[PBEsol (partly with r²SCAN force constants) + T-matrix and Boltzmann transport] β-Si₃N₄, Mgᵢ, defects of charge +2 at 1×10²⁰ cm⁻³, 300 K, single-mode relaxation time approximation, no scattering by free electrons or holes (remark: the same calculation in r2SCAN missed its lab check on dopants that give free carriers; the defect's scattering is probably a little low; this method makes the pure crystal's conductivity far too high; rough, as an atom is too loosely held to be harmonic): phonon frequency (below which 50% of the heat is carried) = 4.3 THz, phonon mean free path (below which 50% of the heat is carried) = 210 nm
[HSE06 on r²SCAN+rVV10 geometries] Zn/Zr co-doped zinc-blende AlN (12.5% Zn and 12.5% Zr, as fractions of cation sites), zero pressure, one Al₃₆Zn₆Zr₆N₄₈ SQS (remark: not checked against measurements): highest filled level relative to the wurtzite phase's (aligned at the anions) = -0.30 eV, lowest empty level relative to the wurtzite phase's (aligned at the anions) = -0.11 eV
[r²SCAN-D4//ωB97X-D3(BJ)] gas-phase dissociation MgCpBr → MgCp + Br (remark: not checked against measurements): bond dissociation energy at 0 K = 4.26 eV
[r2SCAN meta-GGA] O vacancy in the near-interface region of amorphous Al₂O₃ on (001)-oriented bixbyite In₂O₃, 7.3 Å into the bixbyite In2O3 from interface 1, total charge +2, reaction: H in the O vacancy + H on a nearby anion → the vacancy + H2 (remark: one path at one site in one model; may include a change elsewhere in the stack; an end point may not be fully relaxed; not checked against measurements): forward barrier = 0.63 eV, reverse barrier = 0.06 eV, reaction energy (final less initial state) = 0.57 eV
[r²SCAN with HSE06 band edges] monoclinic Ga₂O₃, Cr(Ga), 4i Wyckoff site, 6 O neighbours, mean distance 2.00 Å, most favourable growth conditions, Δμ_Cr = -1.09 eV and Δμ_Ga = -0.17 eV relative to the elemental phases (remark: a lower state may be missing; the defect may not keep this charge in a larger cell; an unsure finite-size correction; not checked against measurements): formation energy with Fermi level at valence band top (charge +3) = -2.14 eV
[r2SCAN meta-GGA] CuAu-I ordered In₀.₅Ga₀.₅As, hafnium hopping between interstitial positions, an ordered alloy, path: the lowest for long-range travel within one plane, charge +2 (remark: a rival form or path lies close; not checked against measurements): migration barrier at a hydrostatic volume change of -1.5% = 1.082 eV, migration barrier at a hydrostatic volume change of +1.5% = 1.174 eV, migration barrier at -2% biaxial strain in the (001) plane = 1.000 eV, migration barrier at +2% biaxial strain in the (001) plane = 1.207 eV, migration barrier at -1% strain under uniaxial stress along [100] of the tetragonal cell in the most favourable orientation = 1.101 eV, migration barrier at +1% strain under uniaxial stress along [100] of the tetragonal cell in the most favourable orientation = 1.145 eV
[DFT (PBEsol)] Σ51 (551)[1-10] symmetric tilt grain boundary in bcc W (remark: the same calculation in r2SCAN missed its lab check; may depend on the cell's size): grain boundary energy = 2.259 J/m²
[r²SCAN+rVV10//rev-vdW-DF2] SiCH₃(ads) on CoSi₂(111) with Si termination and a precoverage of 16.1 Si/nm², surface cell area 1.12 nm² (remark: the same calculation in rev-vdW-DF2 missed its lab check on clean surfaces): formation energy (against CH4(g), SiH4(g) and H2(g)) = 0.13 eV, change in adsorption energy from the clean surface (positive if weaker) = 0.95 eV
[r2SCAN meta-GGA] GaAs (F-43m), C on As's site at the Ga core of the 30° Shockley partial, Burgers vector 1/6⟨112⟩, line along ⟨110⟩, glide plane (111), core structure: glide set, with its core atoms paired along the line, one defect per 16.0 Å of line: distance from C to its nearest atom (at the core, charge +1) = 1.96 Å, Löwdin charge of C (at the core, charge +1) = -0.77 e, distance of its best site from the core's centre (charge +1) = 3.1 Å, excess Voronoi volume of its best site in the clean core (charge +1) = 0.1 %
[optB88-vdW//rev-vdW-DF2] reaction NH* + O* → OH* + N* on Al-terminated Al₃Ta(110) (remark: the same calculation in rev-vdW-DF2 missed its lab check): activation barrier from the separately adsorbed reactants = 1.20 eV
[optB88-vdW//rev-vdW-DF2] MoI₄* + H* -> MoI₃* + HI* step on the Si-terminated Mo₃Si(110) slab (remark: the same calculation in rev-vdW-DF2 missed its lab check; the barrier may be too low, as DFT didn't follow the whole path): activation barrier from the separately adsorbed reactants = 1.46 eV
[rev-vdW-DF2] SiH* → H* + Si* on Ni(111) (remark: this method missed its lab check; the saddle is mainly another motion than the bond's breaking): activation barrier from the adsorbed reactant = 0.58 eV
[HSE06 on r²SCAN geometries] a-In–Ga–Zn–O with cation ratio In:Ga:Zn = 1:3:6, Zn atom (bonded to 3 O; to 4 O without the defect; 1.66 Å from the defect) at an O vacancy (charge 0; the missing O was bonded to 4 Zn; nearest metals Zn at 1.6 Å, Zn at 1.7 Å, Zn at 1.8 Å, Zn at 1.9 Å and Zn at 2.7 Å) (remark: such values missed their lab check; a learned potential made the glass): quadrupole coupling C_Q of ⁶⁷Zn = -20.2 MHz
[r²SCAN on HSE06 geometries] 4H-SiC, W(Si), 4H polytype, charge -1, spin 3/2, on the hexagonal site of Si, about C3v symmetry, nucleus: Si with 4 C at 1.85 to 1.90 Å, 3.05 Å from the atom with the most spin, mean of 3 alike (remark: the isotropic part lacks core polarization): isotropic ²⁹Si hyperfine coupling a = -24.9 MHz, axial ²⁹Si hyperfine coupling b (A∥ = a + 2b) = 0.68 MHz
[r²SCAN+rVV10] Si(001)-(2×1) surface terminated with hydrogen except at the reaction site, band of the Ge-Si stretch of SiH3 bonded to Ge (mixed with the motion of the slab's own bonds; one mode per cell) at the reacting site after the step SiH3Cl(g) → SiH3* + Cl* (at the two atoms of one dimer (bare Ge and bare Ge)), cell area 2.4 nm² (remark: the product may have lower forms): mean length of the stretching bonds = 2.379 Å, Cartesian force constant between the bond's two atoms (along the bond) = 8.4 eV/Å²
[harmonic transition-state theory on RPBE//rev-vdW-DF2] reaction CH2* → CH* + H* on Si-terminated ZrSi2(021) (axes c < a < b): log10 of the forward rate constant in s⁻¹ (200 °C) = 4.7, log10 of the forward rate constant in s⁻¹ (300 °C) = 6.1, log10 of the forward rate constant in s⁻¹ (400 °C) = 7.1, log10 of the backward rate constant in s⁻¹ (300 °C, per site at unit coverages) = 3.0